DFT results

[r2SCAN+rVV10] cubic PbTiO₃(110) on a cubic GaN(110) substrate: work of separation W_sep = 1.59 J m-2, shortest interatomic distance across the interface = 1.82 Å, interface dipole (ID) = -1.25 eV
[r2SCAN+rVV10] Al(001) on MoSi2(101) (molybdenum disilicide structure): work of separation W_sep = 2.53 J m-2, work of adhesion Wad (at most 2γ_metal) = 2.39 J m-2, equilibrium wetting angle θeq = 0 degrees, separation between the metal and substrate slabs = 1.67 Å
[HSE06] H as an interstitial at the interface of Ge on Si(001), 1.69×10¹⁴ per cm²: energy of an interstitial in Si away from the interface, relative to the main interface site = 0.09 eV, energy change on moving from the main interface site to an interstitial site in the interface = 0.00 eV, energy of an interstitial in Ge away from the interface, relative to the main interface site = 0.25 eV
[r2SCAN+rVV10 with HSE06 band edges] MgTe₂O₅(010)/rhombohedral InSe(0001) heterostructure: valence band offset (MgTe₂O₅ relative to InSe) = -0.50 eV, conduction band offset (MgTe₂O₅ relative to InSe) = 1.65 eV
[r²SCAN] RuO₂ in contact with GaN(000-1): interface energy = -1.18 J m-2
[r2SCAN+rVV10] NiAl(110)/Mo₂C(111): work of separation W_sep = 2.85 J m-2, work of adhesion Wad (at most 2γ_metal) = 2.85 J m-2, equilibrium wetting angle θeq = 65 degrees, separation between the metal and substrate slabs = 1.80 Å
[r2SCAN with HSE06 band edges] Gd₅Si₃ in contact with Si(111), with Bi segregation (remark: this method failed its lab check; 4f levels left out): Ec − EF at the interface = 0.30 eV, EF − Ev at the interface = 0.82 eV
[r2SCAN+rVV10] P42/nmc HfO2(101) on I4/mmm La2O2Te(101): work of separation W_sep = 0.70 J m-2, shortest interatomic distance across the interface = 2.63 Å, interface dipole (ID) = 1.36 eV
[r2SCAN+rVV10] YF₃(101) on a BaTe₃(100) substrate: work of separation W_sep = 0.50 J m-2, shortest interatomic distance across the interface = 2.59 Å, interface dipole (ID) = -1.27 eV
[r2SCAN with HSE06 band edges] NbRh on GaP(001) (remark: this method failed its lab check): Ec − EF at the interface = 1.18 eV, EF − Ev at the interface = 1.05 eV
[HSE06 + SOC] In0.0625Al0.9375As0.0625P0.9375/Al0.6875Ga0.3125As0.375P0.625 on GaP(001): conduction band offset (Al₀.₆₈₇₅Ga₀.₃₁₂₅As₀.₃₇₅P₀.₆₂₅ relative to In₀.₀₆₂₅Al₀.₉₃₇₅As₀.₀₆₂₅P₀.₉₃₇₅) = 0.182 eV, valence band offset (In₀.₀₆₂₅Al₀.₉₃₇₅As₀.₀₆₂₅P₀.₉₃₇₅ relative to Al₀.₆₈₇₅Ga₀.₃₁₂₅As₀.₃₇₅P₀.₆₂₅) = -0.388 eV, calculated energy gap of In₀.₀₆₂₅Al₀.₉₃₇₅As₀.₀₆₂₅P₀.₉₃₇₅ = 2.100 eV, calculated energy gap of Al₀.₆₈₇₅Ga₀.₃₁₂₅As₀.₃₇₅P₀.₆₂₅ = 1.894 eV
[r2SCAN with HSE06 band edges] Ti₂In₅ in contact with AlAs(001) (remark: this method failed its lab check): Ec − EF at the interface = 0.71 eV, EF − Ev at the interface = 1.28 eV
[r2SCAN+rVV10 with HSE06 band edges] GaSe monolayer/1T-TaSe₂ (remark: this method failed a lab check: a barrier's change between two contacts, against spectra): Ec − EF at the interface = 1.584 eV, EF − Ev at the interface = 1.404 eV
[HSE06] InP(100)/ZnSnAs₂(100) heterostructure, lattice match 2 (remark: not checked against measurements): valence band offset (InP relative to ZnSnAs₂) = -0.55 eV, conduction band offset (InP relative to ZnSnAs₂) = 0.18 eV
[r2SCAN+rVV10] Cu(111)/LiNbO₃(11−20) (remark: this method failed a lab check: a work of adhesion's change between two substrates): work of separation W_sep = 0.81 J m-2, work of adhesion Wad (at most 2γ_metal) = 0.81 J m-2, equilibrium wetting angle θeq = 124 degrees
[r2SCAN+rVV10 with HSE06 band edges] orthorhombic BaTiO₃(010)/KDyS₂(10-14) heterostructure (remark: 4f levels left out): valence band offset (BaTiO₃ relative to KDyS₂) = -2.21 eV, conduction band offset (BaTiO₃ relative to KDyS₂) = -1.85 eV
[r2SCAN+rVV10] Cd(0001)/rock salt-structured TaN(110): separation between the metal and substrate slabs = 2.47 Å
[r2SCAN+rVV10] KHgF₃(110) on a La₂SiO₅(010) substrate: work of separation W_sep = 1.14 J m-2, shortest interatomic distance across the interface = 2.05 Å, interface dipole (ID) = 0.41 eV
[r²SCAN] AlTi/Al₂O₃ interface (remark: a learned potential made the glass): vacuum work function of the separated metal slab = 3.951 eV, work of separation W_sep without relaxation = 1.869 J m-2
[r2SCAN+rVV10] RuAl(110)/corundum-structured Al₂O₃(0001) (remark: this method failed a lab check: a work of adhesion's change between two substrates): work of separation W_sep = 1.38 J m-2, work of adhesion Wad (at most 2γ_metal) = 1.38 J m-2, equilibrium wetting angle θeq = 119 degrees
[r2SCAN+rVV10] P3221 SiO2(01-11) on P3121 AlAsO4(01-12): shortest interatomic distance across the interface = 1.59 Å
[r2SCAN+rVV10 with HSE06 band edges] HfB₁₂(100) deposited on La₂SiO₅(100) (remark: this method failed a lab check: a barrier's change between two metals on one substrate): Ec − EF at the interface = 2.44 eV, EF − Ev at the interface = 3.80 eV
[r²SCAN] Tb on AlN(10-10): interface energy = 0.92 J m-2
[r2SCAN+rVV10] Cu(001)/IrO₂(110): work of separation W_sep = 2.59 J m-2, work of adhesion Wad (at most 2γ_metal) = 2.59 J m-2, equilibrium wetting angle θeq = 74 degrees, separation between the metal and substrate slabs = 1.37 Å